Calculated properties

Crystal	Symmetry	Case	Theory	Remark	Result
indium phosphide	-	Re_In center, net magnetization 2 μB (q = +2), 1 μB (q = +1)	HSE06	-	configuration coordinate displacement ΔQ for the +2/+1 transition 1.48 amu^½ Å; largest shift in atomic position between the relaxed +2 and +1 charge states 0.04 Å
gas-phase SiH2Cl2 activation by Rh(CH2CHCH2)(CO) through oxidative addition to yield Rh(CH2CHCH2)(SiH2Cl)Cl(CO)	-	-	PBE0-D3(BJ)//ωB97X-D3(BJ)	the same calculation in ωB97M-V missed its lab check on transition metals' reaction enthalpies; an atom bridges the metal and another atom in the product	enthalpy change from reactants to products at 298 K -107.7 kJ/mol
gas-phase dissociative electron attachment e⁻ + ZrH(vinyl)3 → ZrH(vinyl)2 + C2H3⁻	-	-	CCSD(T)//ωB97X-D3(BJ)	not checked against measurements	Eth (thermochemical, 0 K) 2.83 eV
oxygen vacancy (V_O) in the vicinity of the HfO2/GaAs(110) interface	-	4.2 Å deep in a-HfO2 from interface 1 (top (110) surface of GaAs), 4-fold Hf-coordinated site	HSE06	one site in one model	net spin polarization N↑ − N↓ in charge state 0 0.00 μB; minimum hafnium–hafnium separation across the vacancy in the 0 charge state 3.32 Å
C interstitial near the amorphous HfO2/amorphous InGaZn4O7 interface	-	1.1 Å into the amorphous InGaZn4O7 from interface 2, bonded to 3 O at charge +4, bonded to 1 In + 2 O at charge 0	HSE06	one site in one model; a metastable level; the glass itself may hold the carrier; its depth differs with its charge; this method missed its lab check	+3/+2 trap level above the valence band edge of amorphous InGaZn4O7 2.07 eV; trap level (+3/+2) below EC of a-InGaZn4O7 0.40 eV; +3/+2 trap level above the valence band edge of amorphous HfO2 2.10 eV; trap level (+3/+2) below EC of a-HfO2 3.46 eV
4H-SiC	P63mc	Si on C's site next to interstitial H, on the hexagonal site of C, net spin 0 μB at charge +1 and 1 μB at charge 0, in a metastable form at charge +1	r2SCAN	one charge is never the lowest (negative U); this method missed its lab check	trap level Et − Ev (1+/0) 1.59 eV; donor ionization energy (1+/0) 1.02 eV
Al(CH3)3 on Cl/Mo(321) at an Cl precoverage of 7.2 atoms/nm²	-	supercell area of 1.11 nm²	rev-vdW-DF2	an adsorbed state may be short-lived	minimum adsorbate–surface Al–Mo distance 2.85 Å; minimum adsorbate–surface C–Mo distance 2.37 Å; minimum adsorbate–surface H–Mo distance 2.12 Å; longest intra-adsorbate Al-C bond length 2.10 Å
bare GaN(10-10)	-	surface Ga atom (bonded to 3 N, and to I of the adsorbate; level with the adsorbate-free surface's top heavy atom) beside reacted SiH2I2 (split into H2ISi (on Ga and N) and I (on Ga)), coverage 1.01 per nm²	PBEsol ΔSCF on r2SCAN+rVV10 geometries	its lab check passed, but had no case like this; its calibration, in a metal, may not carry over; other products may be lower	Ga 2p3/2 binding energy (referenced to the vacuum level of the adsorbate-free surface, calibrated to one measured line) 1122.34 eV